We ran PBEsol on the rhombohedral Hf2ZrN2 (11-20) surface [R3m] (6.4 Å slab) and found that its surface energy γ is 2.49 J/m^2. We ran GAM on the triclinic Na3LiWO5 (100) surface [P-1] (10.4 Å slab) and found that its calculated bandgap is 2.27 eV. When Ca3PCl3 perovskite is calculated with HSE06, the bulk modulus B is 42 GPa. We ran HSE06 on the rhombohedral ScPd3Au3 (0001) surface [R-3] (9.3 Å slab) and found that its density of states within about 0.2 eV of the Fermi energy is 0.307 states/eV per atom. When a neutral Au vacancy in PtAu4 [I4/m] (30-atom cell, Pt-rich) is calculated with SevenNet-l3i5 (machine-learned potential), the formation energy is 0.65 eV. We ran r2SCAN on tetragonal FeRh4ZnSnPb [I-4m2] and found that its net magnetization is 0.52 Bohr magnetons per atom. When tetragonal ordered Hf0.2Zr0.8Zn [P4/mmm] is calculated with PBEsol, the elastic stiffness constant C33 is 158.8 GPa, the elastic stiffness constant C44 is 79.98 GPa, the Poisson's ratio (Hill) is 0.308, the longitudinal sound velocity v_l (polycrystalline) is 4.842 km s⁻¹, the transverse sound velocity v_t of the polycrystalline aggregate is 2.550 km s⁻¹ and the elastic-constant Debye temperature T_D is 325.6 K. We ran r2SCAN+rVV10 on the rhombohedral CsLi2BiBr6 (11-20) surface [R-3] (3.5 Å slab) and found that its surface energy γ is 0.27 J/m^2.